Task: estimate the DFT (PBEsol) result for K2Ti4O9 (C2/m) (-2.4% uniaxial strain along [010]) (remark: doubtful: the k-points may have missed a band edge, or a crossing of bands).
Answer: electron effective mass 2.23 mₑ